Computed values

Crystal; System; Theory; Anion switching displacement relative to the cations (mean) [Å]; Path-averaged effective charge of an anion [e]
scandium-doped HfO2 in the polar Pca2_1 phase, Sc on 6.25% of cation sites with compensating V_O on 1.56% of O sites; (001) film, -1% biaxial strain, Hf30Sc2O63 SQS cell, homogeneous polarization switching via the tetragonal phase; r²SCAN+rVV10; 0.556; -1.98